Formula & Symmetry & Functional & Result \\
\hline
TiO & P1 & r2SCAN+U & mean Bader basin volume (Ti) 10.1 Å³; mean Bader basin volume (O) 12.0 Å³ \\
Ba2Pt3AuBi4 & P-4m2, no. 115 & r2SCAN+rVV10 & mean Bader basin volume (Ba) 26.9 Å³; mean Bader basin volume (Pt) 27.2 Å³; mean Bader basin volume (Au) 25.6 Å³; mean Bader basin volume (Bi) 26.1 Å³ \\